First-principles data

the reaction MoO2(acac)2* → MoO2(acac)* + acac* on Mo(110) precovered with 24.0 B per nm², 1.75 nm² cell, acac: acetylacetonate
functional: RPBE//rev-vdW-DF2
remark: a ligand has nearly left the adsorbed molecule; the search may have missed a lower arrangement of the layer; the saddle is mainly another motion than the bond's breaking
activation barrier relative to the adsorbed reactant: 1.43 eV

decomposition of surface-bound CH₃OH to surface-bound CH₃O and H on Rh(111) with 3.0 coadsorbed PF₃ per nm², 1.01 nm² cell
functional: r2SCAN+rVV10//rev-vdW-DF2
remark: the same calculation in rev-vdW-DF2 missed its lab check on clean surfaces' barriers; the slab's lower magnetic state isn't used
activation barrier relative to the adsorbed reactant: 0.95 eV
reverse activation barrier from the separately adsorbed products: 1.16 eV
difference in gas-referenced transition-state energy between the covered and clean surfaces (covered − clean): -0.03 eV

decomposition of surface-bound IrCl(CO)₃ to surface-bound Ir(CO)₃ and Cl on Ir(111) with 5.8 coadsorbed CO per nm², 1.03 nm² cell
functional: optB88-vdW//rev-vdW-DF2
remark: the same calculation in rev-vdW-DF2 missed its lab check on clean surfaces' barriers; the layer rearranges into a higher form than its reference, and a lower one may exist
activation barrier relative to the adsorbed reactant: 0.17 eV
transition-state level on the energy profile, with the gas-phase reactant as zero: -2.22 eV
difference in gas-referenced transition-state energy between the covered and clean surfaces (covered − clean): 0.86 eV

reaction Ni(iPr-dad)2* → Ni(iPr-dad)* + iPr-dad* on Al/Ni-terminated NiAl(110) precovered with 1.8 CH3CH(CH2)CH3 per nm², 1.64 nm² cell, iPr-dad: 1,4-diisopropyl-1,4-diazabutadiene
functional: r2SCAN+rVV10//rev-vdW-DF2
remark: the same calculation in rev-vdW-DF2 missed its lab check on clean surfaces' barriers; DFT didn't follow the whole path
activation barrier relative to the adsorbed reactant: 0.64 eV

dissociation of adsorbed CHNH₂ into adsorbed CNH₂ and H on the Al/Ru-terminated RuAl(110) surface
functional: r2SCAN+rVV10//rev-vdW-DF2
remark: the same calculation in rev-vdW-DF2 missed its lab check; the slab's lower magnetic state isn't used
activation barrier relative to the adsorbed reactant: 0.36 eV

decomposition of surface-bound Ru(CH₂CHCHCH₂)(CO)₃ to surface-bound Ru(CH₂CHCHCH)(CO)₃ and H on Ru(0001) with 1.9 coadsorbed CH₂CHCHCH₂ per nm², 1.59 nm² cell
functional: RPBE//rev-vdW-DF2
remark: a ligand is bound by another atom than usual
activation barrier relative to the adsorbed reactant: 0.36 eV

reaction Al(C2H5)(hfac)* → Al(C2H5)* + hfac* on Al/Cu-terminated η2-CuAl(001) (axes b < c < a), hfac: hexafluoroacetylacetonate
functional: r2SCAN+rVV10//rev-vdW-DF2
remark: the same calculation in rev-vdW-DF2 missed its lab check; only an estimate, as no saddle converged; further bonds break past the saddle
activation barrier relative to the adsorbed reactant: 2.06 eV